{"compound": "Re2Al", "space_group": "I4/mmm", "system": "0.2 at.% excess Al", "method": "RPBE + dilute-defect thermodynamics", "remark": "the same calculation in r2SCAN missed its lab check on diffusion in compounds; the path's top is no true saddle, so the barrier is a little low", "effective activation energy for Re-vacancy-mediated diffusion in the basal plane at 300 °C (formation + migration) [eV]": 3.90}